Calculated properties

With B3LYP-D4/C-PCM with no outer waters, we obtain for the uncharged aqueous species [Ti(C6H8N3O2)(OH)3] (distorted octahedral, singlet, ligand bound by 1 amine N, 1 carboxyl O and 1 ring N, protonated at ring N; ligand, in any protonation state: L-histidinate) a titanium–carboxyl oxygen bond length of 2.066 angstrom, a Ti–N(amine) bond length of 2.228 angstrom, a Ti–N(ring) bond length of 2.263 angstrom, a length of the shortest Ti–OH bond of 1.837 angstrom and a Ti–OH bond length (max) of 1.860 angstrom.